- AlMnNi (I4mm): r²SCAN misfit strain for the best simple symmetry-preserving match to MgAl2O4(001) 2.1 %